free-standing (111) slab of polar orthorhombic (Pca21) ZrO<sub>2</sub> with 5 cation layers, polar c axis, 1×2 supercell, 3 OH⁻ adsorbed on the positive surface and as many H⁺ on the negative surface per 92 Å² cell by one-shot HSE06 on r2SCAN+rVV10 orbitals and geometries (remark: not checked against measurements; sensitive to the arrangement of H; the k-mesh can miss a band edge) => electron affinity from the bulk CBM at the positive polar surface 1.70 eV, bulk-based EA of the negatively polarized surface 1.03 eV